Computed values

[r²SCAN+rVV10] TiI4 adsorbed on the α-cristobalite SiO2 (101) surface with 2.4 OSiMe3 nm⁻² and 2.4 OH nm⁻², coverage 0.61 per nm², intact (remark: distant slab atoms move, so it may depend on the cell's size; one of several forms of this termination): E_def,surf = 0.05 eV, ΔE_def of the adsorbate = 0.00 eV, interaction energy of the strained adsorbate and surface in the distortion/interaction analysis = -0.59 eV, E_ads,nl (nonlocal dispersion part of the adsorption energy) = -0.48 eV, change in zero-point energy upon adsorption = 0.01 eV, highest-frequency harmonic mode of the adsorbate = 332 1/cm
[r²SCAN+rVV10] tricarbonyl(1,3-cyclohexadiene)ruthenium adsorbed on TiN(111), with a full layer of O in the places of the next N, and H on one O in three, coverage 1.08 per nm², intact (remark: an idealized termination): E_def,surf = 0.04 eV, ΔE_def of the adsorbate = 0.06 eV, interaction energy of the strained adsorbate and surface in the distortion/interaction analysis = -0.97 eV, E_ads,nl (nonlocal dispersion part of the adsorption energy) = -0.55 eV
[r²SCAN+rVV10] N2H4 on unpassivated, bare Cu(111), coverage 1.14 per nm², intact: E_def,surf = 0.11 eV, ΔE_def of the adsorbate = 0.15 eV, interaction energy of the strained adsorbate and surface in the distortion/interaction analysis = -1.25 eV, E_ads,nl (nonlocal dispersion part of the adsorption energy) = -0.27 eV, change in zero-point energy upon adsorption = 0.07 eV, highest-frequency harmonic mode of the adsorbate = 3479 1/cm
[r²SCAN+rVV10] Si(NMe2)4 adsorbed on hydroxylated α-Al2O3(0001), with 15.3 bridging OH per nm², coverage 0.73 per nm², intact: E_def,surf = 0.06 eV, ΔE_def of the adsorbate = 0.28 eV, interaction energy of the strained adsorbate and surface in the distortion/interaction analysis = -1.23 eV, E_ads,nl (nonlocal dispersion part of the adsorption energy) = -0.63 eV
[r²SCAN+rVV10] XeF2/hydroxylated bixbyite Y2O3(111), bridging OH density 3.1 nm⁻², coverage 0.52 per nm², intact (remark: at best metastable, as a reacted form is lower in r2SCAN+rVV10): E_def,surf = 0.09 eV, ΔE_def of the adsorbate = 0.06 eV, interaction energy of the strained adsorbate and surface in the distortion/interaction analysis = -0.85 eV, E_ads,nl (nonlocal dispersion part of the adsorption energy) = -0.26 eV, change in zero-point energy upon adsorption = 0.01 eV, highest-frequency harmonic mode of the adsorbate = 517 1/cm
[r²SCAN+rVV10] tBuCOOH adsorbed on bare α-MoO3(010), coverage 0.77 per nm², intact: E_def,surf = 0.06 eV, ΔE_def of the adsorbate = 0.04 eV, interaction energy of the strained adsorbate and surface in the distortion/interaction analysis = -0.67 eV, E_ads,nl (nonlocal dispersion part of the adsorption energy) = -0.30 eV
[r²SCAN+rVV10] RuCp2 adsorbed on amorphous HfO2 with 6.7 OH per nm², coverage 0.84 per nm², intact (remark: one small patch, and a learned potential made the glass): E_def,surf = 0.05 eV, ΔE_def of the adsorbate = 0.03 eV, interaction energy of the strained adsorbate and surface in the distortion/interaction analysis = -1.12 eV, E_ads,nl (nonlocal dispersion part of the adsorption energy) = -0.59 eV
[r²SCAN+rVV10] CH4/Ge(100) adsorption system, bare p(2×2) substrate with buckled dimers, coverage 0.78 per nm², intact: E_def,surf = 0.00 eV, ΔE_def of the adsorbate = 0.00 eV, interaction energy of the strained adsorbate and surface in the distortion/interaction analysis = -0.18 eV, E_ads,nl (nonlocal dispersion part of the adsorption energy) = -0.10 eV, change in zero-point energy upon adsorption = 0.01 eV, highest-frequency harmonic mode of the adsorbate = 3133 1/cm